r2SCAN gives neutral V_C (site 3 of 4) in MoSi3C4 (P3m1) (supercell of 32 atoms) an average DOS within approximately ±0.4 eV of the Fermi level of 0.327 states/eV per atom.